{"compound": "Li2CrZrS4", "space_group": "P2/m", "method": "r²SCAN with spin–orbit coupling", "orbital magnetic moment of chromium with spins along [1 0 0.62] [μB]": -0.021, "orbital magnetic moment of zirconium with spins along [1 0 0.62] [μB]": -0.003}
{"compound": "C₂₈H₁₆Cu₂FeN₁₂", "space_group": "No. 2", "system": "S_N center, 2i site at (0.2, 0.79, 0.02)", "method": "r²SCAN+rVV10 with HSE06 band edges", "trap depth Ec − Et (-/0) [eV]": 0.20}
{"compound": "Cu₂BeSiS₄", "space_group": "No. 121", "system": "CB electrons", "method": "HSE06 with spin–orbit coupling", "peak thermoelectric power factor per relaxation time at 300 K for a thermopower magnitude of 100 μV/K or more [×10¹⁰ W/(m K² s)]": 20}
{"compound": "TaFe2Ru", "space_group": "P4mm", "method": "r²SCAN with spin–orbit coupling", "magnetocrystalline anisotropy energy per unit volume [MJ/m³]": -1.91, "magnetocrystalline anisotropy (MCA) [meV per magnetic atom]": -0.33}
{"compound": "LiYb₂OsO₆", "space_group": "No. 14", "system": "Mössbauer hyperfine parameters of 189Os", "method": "r2SCAN meta-GGA", "e²qQ for Os [mm/s]": 3.30, "EFG Vzz (Os) [×10²¹ V/m²]": 4.63, "quadrupole asymmetry parameter for osmium": 0.71}
{"compound": "SrHgAs₂O₇", "space_group": "No. 2", "method": "r2SCAN meta-GGA", "modulus of the mercury nuclear quadrupole coupling e²Qq/h [MHz]": 198, "highest Hg NQR frequency [MHz]": 104}
{"compound": "Pt₂FeGe", "space_group": "No. 69", "method": "r2SCAN meta-GGA", "quadrupole asymmetry parameter for iron": 0.10}
{"compound": "Ni3(PO4)2·8H2O", "space_group": "C2/m", "system": "at 300 K", "method": "r²SCAN+U+rVV10", "percent 4-phonon contribution to τ⁻¹ of heat-carrying phonons": 5, "percentage of κ_lat carried by phonon coherences": 8}
{"compound": "KV(SO₄)₂", "space_group": "No. 12", "system": "at a temperature of 300 K", "method": "r²SCAN+U", "median speed of the phonons responsible for heat conduction along the easiest heat-flow direction [km s⁻¹]": 2.4, "median relaxation time of heat-carrying phonons along the highest-κ direction [ps]": 1.2}
{"compound": "Sr₂ScO₄", "space_group": "No. 139", "method": "HSE06 hybrid DFT", "highest O on-site moment magnitude within atom-centered spheres [μB]": 0.56}
{"compound": "Ba₅IrBi₂", "space_group": "No. 62", "system": "Mössbauer hyperfine parameters of 193Ir", "method": "r²SCAN+rVV10", "quadrupole splitting ΔEQ of Ir [mm/s]": -4.47, "EFG Vzz (Ir) [×10²¹ V/m²]": -29.0, "quadrupole asymmetry parameter for iridium": 0.02}
{"compound": "Sr2NF", "space_group": "Fd-3m", "system": "O on F's site", "method": "r²SCAN with HSE06 band edges", "remark": "further charges may be stable", "trap level Et − Ev (-/0) [eV]": 0.75, "trap depth Ec − Et (-/0) [eV]": 1.70}
{"compound": "LaPd4Au2", "space_group": "I4/mmm", "method": "r2SCAN meta-GGA", "EFG Vzz (Au) [×10²¹ V/m²]": -7.84, "quadrupole asymmetry parameter for gold": 0.00, "modulus of the gold nuclear quadrupole coupling e²Qq/h [MHz]": 104, "highest Au NQR frequency [MHz]": 51.8}
{"compound": "Fe5Rh4Ir", "space_group": "P4/mmm", "method": "r2SCAN meta-GGA", "EFG Vzz (Ir) [×10²¹ V/m²]": 0.34, "quadrupole asymmetry parameter for iridium": 0.00, "modulus of the iridium nuclear quadrupole coupling e²Qq/h [MHz]": 6.78, "highest Ir NQR frequency [MHz]": 3.39}
{"compound": "barium hydride nitride", "space_group": "No. 166", "system": "Hᵢ center, under the most favorable growth conditions for the defect", "method": "r²SCAN with HSE06 band edges", "defect formation energy with EF halfway between the VBM and CBM [eV]": -0.28}
{"compound": "C-type dysprosium sesquioxide", "system": "Al_Dy center, 8a site, fractional coordinates 0, 0, 0, growth limit where the defect forms most readily", "method": "r²SCAN with HSE06 band edges", "remark": "further charges may be stable", "charge-state +3 formation energy (EF at the VB maximum) [eV]": 0.33, "charge-state +2 formation energy (EF at the VB maximum) [eV]": 0.74}
{"compound": "C₁₆H₁₀AuN₆NaS₆", "space_group": "No. 14", "system": "Mössbauer hyperfine parameters of 197Au", "method": "r²SCAN+rVV10", "quadrupole splitting ΔEQ of Au [mm/s]": 2.33, "EFG Vzz (Au) [×10²¹ V/m²]": 20.6, "quadrupole asymmetry parameter for gold": 0.64}
{"compound": "YMn₃Al₄O₁₂", "space_group": "No. 204", "system": "at a temperature of 300 K", "method": "r²SCAN+U", "upper cut-off frequency enclosing 50% of the integrated spectral thermal conductivity κ(ω) for 100 nm grains [cm⁻¹]": 136, "upper cut-off frequency enclosing 90% of the integrated spectral thermal conductivity κ(ω) for 100 nm grains [cm⁻¹]": 453}
{"compound": "Cs4Au2O", "space_group": "C2/m", "system": "197Au Mössbauer spectrum", "method": "r2SCAN meta-GGA", "quadrupole splitting ΔEQ of Au [mm/s]": 0.43, "EFG Vzz (Au) [×10²¹ V/m²]": 4.00, "quadrupole asymmetry parameter for gold": 0.12}
{"compound": "ScFe₂In", "space_group": "No. 51", "method": "r²SCAN with spin–orbit coupling", "magnetocrystalline anisotropy energy per unit volume [MJ/m³]": 0.89, "magnetocrystalline anisotropy (MCA) [meV per magnetic atom]": 0.19}
{"compound": "CaFeCl6", "space_group": "C2/c", "method": "r²SCAN+U+rVV10 shifted to the HSE06 gap", "zero-frequency electronic refractive index": 2.12, "electronic part of the relative permittivity (εel)": 4.60, "refractive index n (λ = 589 nm)": 2.74, "double refraction at long wavelengths": 0.659, "optical birefringence at 589 nm": 2.149, "E_onset (direct absorption, α = 1/μm) [eV]": 1.63}
{"compound": "magnesium carbodiimide", "space_group": "No. 166", "system": "at a temperature of 300 K", "method": "r2SCAN meta-GGA", "a-axis phonon thermal conductivity κph [W/mK]": 29, "lattice thermal conductivity along [010] [W/mK]": 29, "κ_lat (c axis) [W/mK]": 30}
{"compound": "YIrB₄", "space_group": "No. 55", "method": "r2SCAN meta-GGA", "EFG Vzz (Ir) [×10²¹ V/m²]": 1.45, "quadrupole asymmetry parameter for iridium": 0.53, "modulus of the iridium nuclear quadrupole coupling e²Qq/h [MHz]": 28.7, "highest Ir NQR frequency [MHz]": 15.0}
{"compound": "Ir₂HfSn", "space_group": "No. 194", "method": "r2SCAN meta-GGA", "modulus of the iridium nuclear quadrupole coupling e²Qq/h [MHz]": 490, "highest Ir NQR frequency [MHz]": 245}